DFT results

NaCuNpTe3 (No. 63) was studied in r²SCAN+rVV10, where its separation of the two highest valence bands in the VBM spin channel equals 0.09 eV.